Crystal & Space group & expt. & Functional & Result \\
\hline
TiCuSi (titanium copper silicide) & P$\bar{6}$2m, No. 189 & - & PBE & net magnetization 0.00 μB/atom \\
NaCu$_{3}$Te$_{2}$ (sodium copper telluride) & R$\bar{3}$m, No. 166 & - & HSE06 & calculated energy gap 1.10 eV \\
HfNi3H4 & Pmn21 & - & r²SCAN & ρ$_{calc}$ 9.75 g cm⁻³; cohesive energy (E$_{coh}$) 3.96 eV/atom; D(E$_{F}$) 0.249 per eV per atom \\
Y(OH)$_{3}$ & P6$_{3}$/m, No. 176 & formation enthalpy = -1413 kJ/mol (298 K) & PBE & formation energy -1.94 eV/atom \\
AlHfTaO$_{6}$ (aluminum hafnium tantalum oxide) & P4$_{2}$nm, No. 102 & - & PBE & calculated energy gap 2.87 eV \\
MnCrWO6 & P42nm & - & r2SCAN+U & net magnetization 0.11 μB/atom \\
Hf$_{14}$Sn intermetallic & R$\bar{3}$, No. 148 & - & a learned potential, at 300 K with vibrations, on a structure that the potential relaxed and DFT didn't & MLIP atomic volume at 300 K with phonon contributions 22.41 A^3/atom \\
BaV2O4 & P21/m & - & r²SCAN & V/N 13.6 A^3/atom \\
V$_{6}$ReHg intermetallic & Pm$\bar{3}$, No. 200 & - & r²SCAN & V/N 14.2 A^3/atom \\
orpiment (As$_{2}$S$_{3}$) & - & - & r2SCAN+rVV10 & net magnetization 0.00 μB/atom \\
RbCoCrF6 & F-43m & - & r²SCAN & formation energy -2.80 eV/atom \\
TaOF$_{3}$ & P$\bar{4}$, No. 81 & - & r2SCAN+rVV10 & formation energy -3.39 eV/atom \\
HfBe$_{2}$C$_{2}$ (hafnium beryllium carbide) & P$\bar{3}$m1, No. 164 & - & r²SCAN & net magnetization 0.00 μB/atom \\
TaMnCo$_{2}$ intermetallic & P4/mmm, No. 123 & - & r²SCAN & calculated energy gap 0.00 eV \\
YRh2PtGa2 & Cmmm & - & r²SCAN & formation energy -0.91 eV/atom \\
Hf3Ta2N3 & I4/mmm & - & PBE & formation energy -1.24 eV/atom \\